{"formula": "intermetallic BaCaZn₂Sn₂", "sg": "P3̄m1", "xc": "r2SCAN meta-GGA", "remark": "doubtful: it relaxed to a cell whose proportions differ from the given one's by over 8%", "density of states within about 0.2 eV of the Fermi level [states/eV per atom]": 0.146}
{"formula": "intermetallic Mo₃In", "sg": "P4/mmm", "xc": "HSE06 hybrid DFT", "density of states within about 0.2 eV of the Fermi level [states/eV per atom]": 0.424, "mean Fermi velocity [10⁵ m/s]": 4.223, "shear modulus (Hill average) [GPa]": 89.04, "Young's modulus (Hill average) [GPa]": 228.7, "elastic constant C11 [GPa]": 269.9, "elastic constant C12 [GPa]": 148.8}
{"formula": "MgAlB₄ (magnesium aluminum boride)", "sg": "P6/mmm", "xc": "HSE06 hybrid DFT", "density of states within about 0.2 eV of the Fermi level [states/eV per atom]": 0.080}
{"formula": "Pt7Zn", "sg": "Fm-3m", "xc": "HISS", "remark": "doubtful", "density of states within about 0.2 eV of the Fermi level [states/eV per atom]": 0.714}
{"formula": "intermetallic Ti₃Ir₂NiAl₃", "sg": "P6̄2m", "xc": "WC", "density of states within about 0.2 eV of the Fermi level [states/eV per atom]": 0.377}
{"formula": "La₂GaSe (lanthanum gallium selenide)", "sg": "R3̄m", "xc": "SOGGA", "density of states within about 0.2 eV of the Fermi level [states/eV per atom]": 0.587}
{"formula": "intermetallic ZrAgCu", "sg": "P6̄m2", "xc": "MS-PBEl", "density of states within about 0.2 eV of the Fermi level [states/eV per atom]": 0.651, "mean Fermi velocity [10⁵ m/s]": 4.578}
{"formula": "InAg₂Sb (indium silver antimonide)", "sg": "Pmmm", "xc": "PBEsol+SOC", "density of states within about 0.2 eV of the Fermi level [states/eV per atom]": 0.356}
{"formula": "intermetallic YZrIn", "sg": "P6₃/mmc", "case": "at the lattice parameters of ScZrIn", "xc": "r2SCAN meta-GGA", "density of states within about 0.2 eV of the Fermi level [states/eV per atom]": 1.236, "Drude plasma energy (mean over directions) [eV]": 3.752, "Drude plasma energy (in the basal plane) [eV]": 2.881, "Drude plasma energy (along c) [eV]": 5.061, "resistivity times mean free path, ρλ (mean over directions) [10⁻¹⁶ Ω m²]": 11.71, "resistivity times mean free path, ρλ (in the basal plane) [10⁻¹⁶ Ω m²]": 18.31}
{"formula": "hafnium ditelluride (HfTe₂)", "sg": "P6₃mc", "case": "pressure: 4.5 GPa", "xc": "rVV10", "density of states within about 0.2 eV of the Fermi level [states/eV per atom]": 0.323}
{"formula": "ZrNiCuSi₂ (zirconium nickel copper silicide)", "sg": "I4̄m2", "case": "uniaxially strained by -1.2% along [100]", "xc": "SOGGA", "density of states within about 0.2 eV of the Fermi level [states/eV per atom]": 0.281, "energy relative to the unstrained cell [meV/atom]": 1.242, "uniaxial stress, positive in tension [GPa]": -2.294}
{"formula": "Al₂CuNiIr₂Ti₂", "sg": "P4̄m2", "xc": "DFT-LDA", "density of states within about 0.2 eV of the Fermi level [states/eV per atom]": 0.785}
{"formula": "PtCd5", "sg": "P-62m", "xc": "DFT (PBEsol)", "density of states within about 0.2 eV of the Fermi level [states/eV per atom]": 0.285, "Drude plasma energy (mean over directions) [eV]": 7.247, "Drude plasma energy (in the basal plane) [eV]": 7.087, "Drude plasma energy (along c) [eV]": 7.556, "resistivity times mean free path, ρλ (mean over directions) [10⁻¹⁶ Ω m²]": 10.98, "resistivity times mean free path, ρλ (in the basal plane) [10⁻¹⁶ Ω m²]": 11.29}
{"formula": "intermetallic InPb", "sg": "P4/mmm", "xc": "HISS", "density of states within about 0.2 eV of the Fermi level [states/eV per atom]": 0.427, "mean Fermi velocity [10⁵ m/s]": 14.31}
{"formula": "famatinite-type Cu₃AsSe₄", "case": "+3% shear deformation between [110] and [001]", "xc": "DFT-LDA", "density of states within about 0.2 eV of the Fermi level [states/eV per atom]": 0.336, "energy relative to the unstrained cell [meV/atom]": 2.095, "shear stress [GPa]": 1.051}
{"formula": "Lu₂AgC (lutetium silver carbide)", "sg": "R3̄m", "xc": "WC", "density of states within about 0.2 eV of the Fermi level [states/eV per atom]": 0.826, "mean Fermi velocity [10⁵ m/s]": 3.339}